DFT results

Task: estimate the PBE result for the (100) surface plane of ordered Ga0.8Al0.2Sb in Imm2 (8.8 Å thick).
Answer: average nearest-neighbor distance ⟨dNN⟩ 2.676 Å, slab thickness between the outermost nuclei 7.210 Å and minimum nearest-neighbour distance 2.664 Å

Task: estimate the r2SCAN result for the (010) surface of Al4PAs2Sb in Cm (10.2 Å film).
Answer: IP 5.5 eV

Task: estimate the MACE-MPA-0 (machine-learned potential) result for ordered Ba0.5Sr0.5Hf0.5Ti0.5O3 in Pmmm (remark: doubtful: the cell and its end members may not have kept one structure).
Answer: energy relative to the composition-weighted average of BaSrTi2O6 and BaSrHf2O6 in their Amm2 forms 13.66 meV atom⁻¹

Q: What does PBEsol give for ordered Ge0.875Si0.125 in C2/m?
A: The calculated occupied-unoccupied gap is 0.190 eV.

Q: What does r2SCAN give for the (11-20) surface plane of TaNbCN in R-3m (7.8 Å thick)?
A: The vacuum work function is 3.8 eV.

Q: What does HSE06 give for a sheet of HfSnS4 in P2/m (2 layers)?
A: The IP is 7.2 eV.

Task: estimate the vdW-DF-cx result for W.
Answer: electronic DOS in a window of about ±0.4 eV centered on the Fermi energy 0.490 states/eV per atom

Q: What does PBE give for In3GaTe4 in I422?
A: The maximum zone-centre phonon frequency ω_max of the modelled cell is 177.2 cm^-1.